With PBEsol on HSE06 geometries, we obtain for As replacing Si complexed with B replacing C in 4H-silicon carbide (4H polytype, charge +1, spin 1/2, on the quasi-cubic site of C and the quasi-cubic site of Si, about C1 symmetry, nucleus: As with 3 C at 1.93 Å and 1 B at 1.94 Å, part of the defect, 1.94 Å from the atom with the most spin) (remark: probably depends on the cell's size) an eQV_zz/h at the ⁷⁵As nucleus of -103 MHz and a net spin within the atom's Voronoi cell of 0.002 electrons.
Calculations on cleavage along the (111) plane of indium phosphide (space group F-43m) (stepped cut, 8.35 Å × 8.35 Å cell with a cell angle of 60°) with r²SCAN+rVV10 on r²SCAN geometries (remark: not checked against measurements; may depend on the slab's thickness) yield a relaxed W_sep (two-surface total, lowest-energy r2SCAN geometry found) of 2.02 J/m².
With r²SCAN with half a core hole, we obtain for an O atom (neighbours Ga at 1.89 Å (which has 4 O), Ga at 1.92 Å (4 O), Ga at 1.94 Å (4 O); 2.19 Å from the defect) at an O vacancy (charge +2; the missing O was bonded to 3 Ga; nearest metals Ga at 1.7 Å, Ga at 1.9 Å, Ga at 2.5 Å, Ga at 3.3 Å and Zn at 3.3 Å) in a-GaZnO (Ga:Zn = 2:1) (1 eV broadening, energies calibrated against the measured ZnO peak) (remark: not checked against measurements; a learned potential made the glass; includes a lasting rearrangement of the glass) a peak absorption cross section at the oxygen K edge (1st peak out of 3) of 1.29 Mb, a cross section at the 2nd of 3 maxima in the O K-edge NEXAFS of 0.78 Mb and an O K-edge absorption cross section at the 3rd of 3 peaks of 0.57 Mb.
Calculations on a substitutional W impurity in cubic diamond (carbon) (charge state +2, W relaxed off-center) with HSE06 (partly with r²SCAN force constants) + T-matrix (remark: not checked against measurements; from a small supercell, whose images affect the defect strongly) yield a first (lowest) phonon-scattering resonance frequency, from phase shifts, whether sharp or broad of 5.6 THz.
Calculations on CHCHCCCH* → C2H2* + CHCC* on Co/Si-terminated CoSi2(110) with optB88-vdW//rev-vdW-DF2 (remark: the same calculation in rev-vdW-DF2 missed its lab check; the surface itself rearranges) yield an activation energy from the adsorbed reactant of 1.66 eV.
With LAK on r²SCAN geometries, we obtain for Ge (Fd-3m) with V on 3.12% of the Ge sites (1.4×10²¹ cm⁻³) (periodic array of neutral dopants, at the undoped r2SCAN lattice, no spin-orbit coupling, conduction band edge taken at L) (remark: not checked against measurements) a free-hole density normalized to the dopant density (p/N_dop) of 1.
With rev-vdW-DF2 on r²SCAN+rVV10 geometries, we obtain for the reaction Al-O + NH3 → Al-NH2 + H-O of one molecule with one Al-O bond in amorphous Al3O3N (at one 1.78 Å bond picked for a low transition state and for a low product, with the attacked Al bonded to 4 O and 1 N, and the leaving O to 3 Al at angles of 131° and 134° to the bond) (remark: barely checked against measurements; a learned potential made the glass; other bonds change too; probably about 0.2 eV too low, to judge by coupled cluster on molecules; the search is unsure in glasses with a metal; includes the molecule's move from another atom, where it may react more easily; the attacked bond doesn't fully break) an E_act with respect to the molecule's most favorable state next to the bond of 0.77 eV.
Calculations on the CoSi2(001)/Pca2_1-Hf0.5Zr0.5O2(001)/CoSi2(001) junction in short circuit with Si termination of both electrodes (8 cation planes thick, ordered alloy, fluorite-type CoSi2 strained to fit the film, abrupt single-domain model, polarization counted from cubic fluorite, with 1/2 O added for each outermost cation at its top interface, at the bottom electrode) with r²SCAN+rVV10 (remark: this method missed its lab check; the electrode is strained by up to 5.1%; includes any change in the interface's bonding) yield a switching-induced shift of the electron injection barrier (P away from minus toward the electrode) of -0.23 eV and an effective screening length λ_eff of -0.022 angstrom.
Calculations on Co replacing In in indium gallium zinc oxide (space group R3m) (ordered model, q = +1, 1 unpaired electron(s), no phonon–free-carrier scattering, direction-averaged) with PBEsol (partly with r²SCAN force constants) + T-matrix and Boltzmann transport (remark: the same calculation in r2SCAN missed its lab check on dopants that give free carriers; the defect's scattering is probably a little low; leaves out scattering by the defect's spin or reorientation; the change in the bonds probably reaches beyond the atoms calculated; the real, disordered material conducts heat much less well; sensitive to a small gap between the defect's levels) yield a defect concentration for a 10% reduction in lattice thermal conductivity at room temperature of 7.5e+19 per cm³.
Calculations on a Ga atom (bonded to 4 O; 3.75 Å from the defect) at an O vacancy (charge 0; the missing O was bonded to 1 Ga and 3 Zn; nearest metals Ga at 1.4 Å, Zn at 1.7 Å, Zn at 1.8 Å, Zn at 2.5 Å and Zn at 3.5 Å) in amorphous mixed oxide of indium, gallium and zinc in the atomic proportions 1:3:6 with HSE06 on r²SCAN geometries (remark: such values missed their lab check; a learned potential made the glass; the sign means little, as η is near 1) yield a C_Q(⁷¹Ga) of 16.2 MHz.
Calculations on an O atom (neighbours Ga at 1.85 Å (which has 4 O), Zn at 1.94 Å (4 O), Zn at 1.94 Å (4 O), Zn at 2.32 Å (3 O); 2.58 Å from the defect) at an O vacancy holding one H (charge -1; as H on metal; the missing O was bonded to 1 Ga and 2 Zn; nearest metals Zn at 1.5 Å, Ga at 1.6 Å, Zn at 1.9 Å, Ga at 3.2 Å and Zn at 3.2 Å) in a-GaZnO (Ga:Zn = 1:2) with LAK on r²SCAN geometries (remark: such values missed their lab check; a learned potential made the glass; metals trap two of the electrons, and in HSE06 such forms are almost never as stable as charge +1) yield a ¹⁷O C_Q of 3.52 MHz and an asymmetry parameter of the nuclear quadrupole interaction of 0.54.
Calculations on Y-for-Ni substitution in amorphous Ni60Nb40 (mean across local environments, one per site) with r2SCAN meta-GGA (remark: not checked against measurements; a learned potential made the glass; only 2 sites gave a value) yield a formation energy of the substitutional atom, bulk Y and Ni references of 1.97 eV.
With binary-encounter-Bethe (BEB) theory on G0W0 levels//ωB97X-D3(BJ), we obtain for gaseous GaH (name: gallium monohydride) (remark: not checked against measurements) an electron-impact total ionization cross section (TICS) at 10 eV of 0.440 Å², an electron-impact total ionization cross section (TICS) at 12 eV of 0.956 Å², an electron-impact total ionization cross section (TICS) at 15 eV of 1.67 Å², an electron-impact total ionization cross section (TICS) at 20 eV of 2.70 Å², an electron-impact total ionization cross section (TICS) at 30 eV of 3.74 Å² and an electron-impact total ionization cross section (TICS) at 50 eV of 4.37 Å².
With HSE06 ΔSCF on r²SCAN geometries, we obtain for an In atom (neighbours O at 2.04, 2.07, 2.09, 2.26 and 2.29 Å; nearest metal Ga at 3.09 Å; 2.31 Å from the defect) at an O vacancy (charge +2; the missing O was bonded to 2 In and 2 Ga; nearest metals Ga at 2.3 Å, In at 2.3 Å, Ga at 2.4 Å, In at 2.6 Å and Ga at 3.4 Å) in a-InGaO (In:Ga = 3:1) (remark: not checked against measurements; a learned potential made the glass; includes a lasting rearrangement of the glass; without the cell's charged background, about 0.2 eV higher per unit of positive charge) an In 3d core-level binding energy shift relative to the In average in the defect-free film of 0.39 eV.
Calculations on H_i in the interfacial region of Si2N2O on Si(001) (bonded to 1 Si (charge +1) or 1 Si (charge -1), 0.5 Å into Si from interface 1) with HSE06 hybrid DFT (remark: one site in one model; includes a wider rearrangement of the stack; not converged with the cell's size; this method missed its lab check) yield a U_eff = E(q+1) + E(q−1) − 2E(q) at q = 0 of -0.57 eV.
Calculations on an In atom (bonded to 6 O; 3.74 Å from the defect) at an O vacancy (charge +2; the missing O was bonded to 1 In and 2 Ga; nearest metals Ga at 2.6 Å, In at 2.7 Å, In at 2.9 Å, Ga at 2.9 Å and Ga at 3.5 Å) in a-InGaO (In:Ga = 2:1) with LAK on r²SCAN geometries (remark: such values missed their lab check, which had only other elements; a learned potential made the glass; includes a lasting rearrangement of the glass) yield a QCC C_Q for In-115 of 155 MHz.
Calculations on one impact of a neutral 25 eV Ar atom on MgO(100) surface without adsorbates (incident along the normal, on a line that passes 0.62 Å from O at the top and 1.48 Å from Mg at the top, slab at 0 K, at the moment of the greatest force on the projectile) with r²SCAN+rVV10 on r²SCAN geometries (remark: not checked against measurements; one trajectory, not a mean) yield a potential energy referenced to the undisturbed surface and a distant projectile of 9.30 eV.
With rev-vdW-DF2 on r²SCAN+rVV10 geometries, we obtain for the reaction Si-O + CH3OH → Si-OCH3 + H-O of one molecule with one Si-O bond in amorphous silicon oxycarbide with 9% C and no H (modelled as Si42C10O64) (at one 1.63 Å bond picked as typical, with the attacked Si bonded to 4 O, and the leaving O to 2 Si at an angle of 134° to the bond) (remark: the same calculation in r2SCAN+rVV10 missed its lab check on reaction energies; the glass is a bond-switching model) an E(product) − E(empty glass) − E(free molecule) of 0.86 eV.
Calculations on the reaction Ru(C2H5)Cl3* + H* → RuCl3* + C2H6* on Al/Ru-terminated RuAl(110) with r²SCAN+rVV10//rev-vdW-DF2 (remark: this method puts whole depositions too far uphill; the slab's lower magnetic state isn't used) yield a reaction energy for separately adsorbed reactants and products of 0.69 eV.
Calculations on Ag on Zr's site in HfZrO4 (space group P21) (an ordered alloy) with G0W0@r²SCAN + r²SCAN relaxation energies (remark: less sure for a partly filled d or f shell; the host's gap may be too narrow; not converged with the cell's size; not checked against measurements) yield an E(+/0) - E_VBM of 0.81 eV, an E(0/−) - E_VBM of 1.11 eV, an E(−/2−) - E_VBM of 1.83 eV and an E(2−/3−) - E_VBM of 2.88 eV.
With r²SCAN+rVV10//rev-vdW-DF2, we obtain for atomic Si adsorbed on Si-terminated NbSi2(10-12) precovered with 3.9 N per nm² (1.53 nm² cell) (remark: the same calculation in rev-vdW-DF2 missed its lab check on clean surfaces; the surface itself rearranges; the layer rearranges into a lower form than its reference; the search may have missed a lower arrangement of the layer) a ΔE_form (ref. SiH4(g) and H2(g)) of 0.15 eV and a change in E_ads with respect to the pristine surface (positive = less strongly bound) of 0.38 eV.
Calculations on the band of the antisymmetric N-H stretch of hydrogen-bonded NH2 bonded to Hf and Si (one mode per cell) at the reacting site before the step N-H* + N-HfCl3* → (N)2HfCl2* + HCl (earlier: HfCl4 binds at N-H and loses Cl as HCl) on β-Si3N4(0001) with 6.0 NH2 and 6.0 NH per nm² (1.5 nm² cell) with r²SCAN+rVV10 yield an average length of the bonds undergoing the stretching vibration of 1.019 angstrom, a Cartesian force constant of the bonded pair projected onto the bond axis of 38.7 eV/Å² and a H···N hydrogen-bond length of 2.11 angstrom.
Calculations on the gas-phase dissociative ionization e⁻ + SbCl3(PMe3) → SbCl3 + PMe3⁺ + 2 e⁻ with B2GP-PLYP-D3(BJ)//ωB97X-D3(BJ) (remark: not checked against measurements) yield a 0 K thermochemical limit for the reaction of 8.43 eV.
With r2SCAN meta-GGA, we obtain for Pd replacing Ga in 3C-gallium phosphide (lowest-energy configuration for each charge state) (remark: the spin is unsure; not checked against measurements) an E(0/−) - E_VBM of 0.67 eV, a pressure coefficient of the energy separation from the VBM up to the (0/-1) level of -4 meV/GPa and a d[E_C − ε(0/-1)]/dP of -15 meV/GPa.
With HSE06-D3(BJ)//r²SCAN+rVV10, we obtain for the etch step PF3(g) → F (on 1 Ga) + PF2 (on 1 Ga and 1 N), with the surface's Ga-N formed, and Ga-N parted (PF3 breaking its P-F bond) on bare (10-10)-oriented GaN substrate (lateral cell size: 0.99 nm²) a computed electronic band gap of the thin slab prior to the step, with surface states included of 2.82 eV, a vacuum-referenced highest occupied eigenvalue of the slab prior to the step of -6.32 eV, a pre-reaction lowest unoccupied energy level of the slab with respect to vacuum of -3.50 eV and a computed energy gap E_g of the thin slab with its surface states after reaction, before product desorption of 2.96 eV.
Calculations on H_i in the interfacial region of GeO2 on Ge(111) (1.2 Å into the amorphous GeO2 from interface 1, bonded to 1 O at charge +1, bonded to 1 O at charge -1, Fermi level at the VBM of Ge, against H2 molecules) with r2SCAN meta-GGA (remark: one site in one model; not checked against measurements) yield a formation energy of the +1 charge state of 0.11 eV.
With r²SCAN+rVV10, we obtain for 2D α-In2Se3-like AlGaSeTe2 with the bottom-to-top atomic sequence Te-Al-Se-Ga-Te (the polar form is the one with its fourfold metal below, lowest form kept from a search in a 1×1 cell, on the polar form's lattice, space group P3m1) (remark: not checked against measurements; the polar form is unstable; only roughly relaxed, and may have returned to the polar or another known form) a magnitude of the vacuum-level difference across it of 1.45 V and a thickness between the outermost atomic planes of 6.47 angstrom.
Calculations on the gas-phase ligand exchange TiF4 + SnCl4 → TiClF3 + SnCl3F with transition-state theory with Eckart tunneling on CCSD(T)//ωB97X-D3(BJ) (remark: not checked against measurements; its basis overbinds saddles with such heavy atoms, so the barrier is probably too low) yield a log₁₀[k_∞(100 °C)/(cm³ molec⁻¹ s⁻¹)] of -17.7, a log₁₀[k_∞(200 °C)/(cm³ molec⁻¹ s⁻¹)] of -16.9, a log₁₀[k_∞(300 °C)/(cm³ molec⁻¹ s⁻¹)] of -16.4 and a log₁₀[k_∞(400 °C)/(cm³ molec⁻¹ s⁻¹)] of -16.0.
Calculations on Si replacing Al complexed with Zr replacing Al in corundum (alumina) (charge -1, spin 1/2, about C1 symmetry, nucleus: O with 2 Al at 1.73 to 1.74 Å and 1 Zr at 2.10 Å, 2.1 Å from the atom with the most spin) with PBEsol on HSE06 geometries (remark: this charge is never the stable one) yield a Fermi contact hyperfine coupling a_iso of ¹⁷O of -5.28 MHz, a ¹⁷O anisotropic hfi parameter (A∥ − a)/2 of -4.88 MHz, a ¹⁷O quadrupolar coupling constant C_Q of -2.44 MHz and a net spin within the atom's Voronoi cell of 0.051 electrons.
With HSE06 hybrid DFT, we obtain for an O vacancy next to 2 substitutional Al on 2 Hf sites near the amorphous SiO2/monoclinic HfO2(001) interface (interface 1, 0.2 Å deep in the monoclinic HfO2) (remark: one site in one model; the defect moves or rebonds away from this site; a nearby site is lower; a lower state of another sort isn't counted; a hybrid's energy for a metal is a doubtful reference; not checked against measurements) a passivation reaction energy (negative if exothermic) exchanging atoms with fcc Al and hcp Hf (Fermi level at mid-gap of monoclinic HfO2) of 6.15 eV.
Calculations on the transition state of the gas-phase ligand exchange Mo(N(CH3)2)4 + Si2H6 → MoH(N(CH3)2)3 + CH3N(CH3)SiH2SiH3 (step 1 of the 2-step triplet mechanism) with ωB97X-D3(BJ) yield a Si–N separation for the bond created by the reaction of 2.47 angstrom and a Mayer bond order of the new Si–N bond made by the reaction of 0.20.
With PBEsol ΔSCF on r²SCAN+rVV10 geometries, we obtain for an N atom (bonded to 2 C and Hf; one of 2 alike) of intact adsorbed Hf(NMe2)4 on hydroxylated (0001) slab of wurtzite ZnO (bridging OH: 5.6 nm⁻²) (surface coverage 0.92 nm⁻²) (remark: its lab check passed, but had no case like this; the slab has an unscreened polarization field; the slab's own field lowers the top's lines by roughly 0.2 eV against the substrate's; a bond of the surface opens) an E_B(N 1s) (adsorbate-free surface E_vac = 0, calibrated to one experimental line) of 400.57 eV.